Calculated properties

[r²SCAN+rVV10] AlNa3As2(121) surface in Ibam: surface energy = 0.48 J/m²
[DFT (r2SCAN)] BeCu2SiTe4 in I-42m: shear modulus = 32 GPa, Young's modulus = 80 GPa
[DFT (r2SCAN)] RbLaF4 in Pnma: computed band gap = 7.12 eV
[BSE on r²SCAN] Ga2MgH2F6 in C2/m: linear dichroism of the F K edge = 2.03 Mb, depth of the F K edge's first peak under the conduction band by the Bethe-Salpeter equation = 1.8 eV
[DFT (r2SCAN)] GaAuTe2 in Ibam: formation energy = -0.30 eV per atom
[DFT-PBEsol] MoSc2 in I4/mmm: computed band gap = 0.00 eV
[r²SCAN+rVV10] ordered HgSe0.25S0.75(100) surface in P-43m: surface energy = 0.29 J/m²
[r²SCAN+rVV10] Sr2SbH(100) surface in P4/nmm: surface energy = 0.73 J/m²
[Boltzmann equation in r²SCAN+U+rVV10] MnCuCl3 in C2/m, temperature: 300: mean width of the phonons, as a share of their frequency, at 300 K by the Boltzmann equation in r2SCAN+U = 6.97 %, share of the lattice thermal conductivity that is tunnelling between modes at 300 K by the Boltzmann equation in r2SCAN+U = 12.77 %
[G₀W₀@r²SCAN] Ir4Sc5Si10 in P4/mbm: lifetime of electrons at 2 eV by G0W0 = 7.9 fs, inelastic mean free path of electrons at 2 eV by G0W0 = 1.3 nm, inelastic mean free path of electrons at 5 eV by G0W0 = 0.4 nm, lifetime of holes at 2 eV by G0W0 = 7.0 fs, inelastic mean free path of holes at 2 eV by G0W0 = 1.9 nm
[hybrid DFT (HSE06)] Li5BiS4 in Immm: volume = 18.9 Å³ per atom
[MPB, on r²SCAN+rVV10 with the gap of HSE06] ordered MgTe0.25S0.75 in R3m: least pitch of two waveguides at 633 nm = 966 nm